DFT results

monoclinic SrAg9Zn3 in C2/m, no. 12 / r²SCAN / interband ε2 (0.5 eV): 95 / interband ε2 (0.75 eV): 54 / interband ε2 (1 eV): 34 / interband ε2 (1.25 eV): 28 / interband ε2 (1.5 eV): 18 / interband ε2 (2 eV): 9.5
Pd4Sn3Ge in Pm / r²SCAN / reflectance (450 nm): 59 % / reflectance (550 nm): 59 % / reflectance (633 nm): 61 % / reflectance (650 nm): 60 %